## bare TiN(100), ordered monolayer of the phosphonic acid C11H26NO3P (R-PO(OH)2 → RPO3H* + ½ H2, R = 11-aminoundecyl)
rev-vdW-DF2 results
remark: not checked against measurements; a small difference, which magnifies errors
ΔE_rxn per additional molecule for a coverage change from 3.20 to 3.74 nm⁻² (exothermic if negative): -4.5 eV
ΔE_rxn per additional molecule for a coverage change from 3.74 to 4.48 nm⁻² (exothermic if negative): -4.3 eV

## bare Pd(111), ordered monolayer of the carboxylic acid C5H10O2 (R-COOH → RCOO* + ½ H2, R = butyl)
r2SCAN+rVV10 on rev-vdW-DF2 geometries results
remark: not checked against measurements; r2SCAN+rVV10's magnetism here may be an artefact; a small difference, which magnifies errors
ΔE_rxn per additional molecule for a coverage change from 3.81 to 4.36 nm⁻² (exothermic if negative): -0.8 eV
ΔE_rxn per additional molecule for a coverage change from 4.36 to 5.09 nm⁻² (exothermic if negative): 0.0 eV

## pristine (111) facet of Ni, ordered monolayer of the carboxylic acid C3H6O2 (R-COOH → RCOO* + ½ H2, R = ethyl)
rev-vdW-DF2 results
remark: not checked against measurements; a small difference, which magnifies errors
ΔE_rxn per additional molecule for a coverage change from 3.85 to 4.81 nm⁻² (exothermic if negative): -1.1 eV
ΔE_rxn per additional molecule for a coverage change from 4.81 to 5.50 nm⁻² (exothermic if negative): -0.3 eV

## bare wurtzite ZnO(10-10), ordered monolayer of the phosphonic acid C11H23O3P (R-PO(OH)2 → RPO3H* + H*, R = undec-10-enyl, H* on a surface anion)
BEEF-vdW on rev-vdW-DF2 geometries results
remark: not checked against measurements; a small difference, which magnifies errors; at one density or more, a proton has passed between the heads, so the equation gives their average form
ΔE_rxn per additional molecule for a coverage change from 2.98 to 3.98 nm⁻² (exothermic if negative): -1.7 eV

## bare NiAl(110), ordered monolayer of the carboxylic acid C7H5F9O2 (R-COOH → RCOO* + ½ H2, R = 1H,1H,2H,2H-perfluorohexyl)
r2SCAN+rVV10 on rev-vdW-DF2 geometries results
remark: not checked against measurements; a small difference, which magnifies errors
ΔE_rxn per additional molecule for a coverage change from 2.47 to 2.89 nm⁻² (exothermic if negative): -2.4 eV
ΔE_rxn per additional molecule for a coverage change from 2.89 to 3.46 nm⁻² (exothermic if negative): -1.4 eV

## anatase-type TiO2 with a clean exposed (101) plane, ordered monolayer of the phosphonic acid C11H23O3P (R-PO(OH)2 → RPO3H* + H*, R = undec-10-enyl, H* on a surface anion)
BEEF-vdW on rev-vdW-DF2 geometries results
remark: not checked against measurements; a small difference, which magnifies errors
ΔE_rxn per additional molecule for a coverage change from 2.58 to 3.45 nm⁻² (exothermic if negative): -2.4 eV

## pristine (111) facet of Al, ordered monolayer of the phosphonic acid C4H11O3P (R-PO(OH)2 → RPO3* + H2, R = butyl)
rev-vdW-DF2 results
remark: not checked against measurements; a thicker slab binds a little more weakly; a small difference, which magnifies errors
ΔE_rxn per additional molecule for a coverage change from 3.63 to 4.15 nm⁻² (exothermic if negative): -3.5 eV

## adsorbate-free rutile-type GeO2(110), ordered monolayer of the carboxylic acid C9H18O2 (R-COOH → RCOO* + H*, R = octyl, H* on a surface anion)
r2SCAN+rVV10 on rev-vdW-DF2 geometries results
remark: not checked against measurements; sensitive to the slab's thickness; a small difference, which magnifies errors
ΔE_rxn per additional molecule for a coverage change from 2.80 to 3.74 nm⁻² (exothermic if negative): -2.6 eV

## pristine (111) facet of Ag, ordered monolayer of the alkyne C14H26 (R-C≡CH → RCC* + ½ H2, R = dodecyl)
r2SCAN+rVV10 on rev-vdW-DF2 geometries results
remark: not checked against measurements; a small difference, which magnifies errors
ΔE_rxn per additional molecule for a coverage change from 3.97 to 4.63 nm⁻² (exothermic if negative): -1.4 eV
ΔE_rxn per additional molecule for a coverage change from 4.63 to 5.56 nm⁻² (exothermic if negative): -1.0 eV

## bare RuO2(110), ordered monolayer of the alcohol C4H10O (R-OH → RO* + H*, R = butyl, H* on a surface anion)
optB88-vdW on rev-vdW-DF2 geometries results
remark: not checked against measurements; r2SCAN+rVV10's magnetism here may be an artefact; a small difference, which magnifies errors; at one density or more, protons moved, so the layer isn't quite the equation's product; at one density or more, without spin, though the layer may be magnetic
ΔE_rxn per additional molecule for a coverage change from 3.40 to 5.10 nm⁻² (exothermic if negative): -1.6 eV

## adsorbate-free RuAl(110), ordered monolayer of the carboxylic acid C3H6O2 (R-COOH → RCOO* + ½ H2, R = ethyl)
rev-vdW-DF2 results
remark: not checked against measurements; r2SCAN+rVV10's magnetism here may be an artefact; a small difference, which magnifies errors
ΔE_rxn per additional molecule for a coverage change from 3.19 to 3.99 nm⁻² (exothermic if negative): -1.4 eV
ΔE_rxn per additional molecule for a coverage change from 3.99 to 5.32 nm⁻² (exothermic if negative): -1.7 eV

## bare Ir(111), ordered monolayer of the sulfonic acid C8H18O3S (R-SO3H → RSO3* + ½ H2, R = octyl)
optB88-vdW on rev-vdW-DF2 geometries results
remark: not checked against measurements; a thicker slab probably binds a little more strongly; a small difference, which magnifies errors
ΔE_rxn per additional molecule for a coverage change from 3.93 to 4.49 nm⁻² (exothermic if negative): -1.7 eV
ΔE_rxn per additional molecule for a coverage change from 4.49 to 5.24 nm⁻² (exothermic if negative): -0.8 eV